With rigid-ion Morse (force field), we obtain for Ba3Ti2SnO9 [Cmmm] (+1.5% biaxial strain in the (010) plane, other dimensions held) a total energy per atom referenced to zero strain of 6.880 meV/atom and a mean in-plane stress σ_∥ (positive = tensile) of 5.364 GPa.
With GGA-PBE, we obtain for ordered Ba0.5Ca0.5TiO3 [P4/mmm] (-1% uniaxial strain along [001]) a total energy per atom referenced to zero strain of 1.012 meV/atom and a stress along the uniaxial loading direction (positive for tension) of -2.658 GPa.
With PET-OMat-S (machine-learned potential), we obtain for a sheet of AsP (+0.75% biaxial strain in its plane) a total energy per atom referenced to zero strain of 0.942 meV/atom and a mean in-plane stress (σ_xx + σ_yy)/2 (negative in compression) of 0.476 N/m.
Calculations on a sheet of HfSnS2Se2 (-2% uniaxial strain in its plane, at right angles to a shortest lattice vector) with r²SCAN yield a total energy per atom referenced to zero strain of 3.266 meV/atom and a uniaxial stress as force per unit width (positive for tension) of -1.259 N/m.
Calculations on ordered Ge0.25Si0.75O2 [Pmmm] (-1% uniaxial strain along [001]) with CHGNet 0.3.0+D3(BJ) (machine-learned potential) yield a total energy per atom referenced to zero strain of 1.229 meV/atom and a stress along the uniaxial loading direction (positive for tension) of -4.823 GPa.
With SCAN, we obtain for silica [P6_222] (+1% biaxial strain in the (10-10) plane) a total energy per atom referenced to zero strain of 1.751 meV/atom and a mean in-plane stress σ_∥ (positive = tensile) of 2.223 GPa.
With LAK, we obtain for ScPb2NbO6 [Amm2] (-2% biaxial strain in the (001) plane) a total energy per atom referenced to zero strain of 10.22 meV/atom and a mean in-plane stress σ_∥ (positive = tensile) of -5.520 GPa.
With GGA-PBE, we obtain for ordered Al0.75Ga0.25Bi [P-43m] (+1% biaxial strain in the (001) plane, other dimensions held) a total energy per atom referenced to zero strain of 1.806 meV/atom and a mean in-plane stress σ_∥ (positive = tensile) of 0.836 GPa.
With PET-OMat-S (machine-learned potential), we obtain for Ti5CN4 [R-3m] (-2% biaxial strain in the (11-20) plane) a total energy per atom referenced to zero strain of 13.60 meV/atom and a mean in-plane stress σ_∥ (positive = tensile) of -11.53 GPa.
With SevenNet-l3i5+D3(BJ) (machine-learned potential), we obtain for ordered Sc0.625Al0.375N [R-3m] (-4.5% uniaxial strain along [1-100]) a total energy per atom referenced to zero strain of 22.00 meV/atom and a stress along the uniaxial loading direction (positive for tension) of -16.43 GPa.
With PET-OMat-S+D3(BJ) (machine-learned potential), we obtain for WSeTe [P6_3mc] (+1.5% biaxial strain in the (0001) plane, other dimensions held) a total energy per atom referenced to zero strain of 5.978 meV/atom and a mean in-plane stress σ_∥ (positive = tensile) of 2.792 GPa.
Calculations on cubic barium zirconate [Pm-3m] (+1% uniaxial strain along [111], other dimensions held) with RPBE yield a total energy per atom referenced to zero strain of 1.181 meV/atom and a stress along the uniaxial loading direction (positive for tension) of 2.447 GPa.